DFT results

Ba2CdWO6 (Fm-3m), on the lattice of Ba2ZnWO6 by HSE06 => calculated band gap 4.48 eV